Crystal; Symmetry; System; Functional; Surface energy [J m-2]
Ba6CaMg; I4/mmm, No. 139; (100) surface plane, 6.4 Å thick; PBEsol; 0.4
AuAl; P6_3/mcm, No. 193; (0001) surface plane, 4.8 Å thick; r²SCAN; 1.0
Bi2SSe2; Pnma, No. 62; (010) surface plane, 6.1 Å thick; PBEsol; 0.5
In3P2As; Pmn21; (100) surface, 4.2 Å film; r²SCAN; 0.5